Calculated properties

DFT (r2SCAN) run on AlZr3N4 (space group Pm-3m), (110) surface finished: work function φ = 2.54 eV
hybrid DFT (HSE06) run on Er₄O₄S₃ (space group #38) (remark: 4f levels left out) finished: computed lowest direct bandgap = 3.02 eV, computed Eg^SOC = 3.01 eV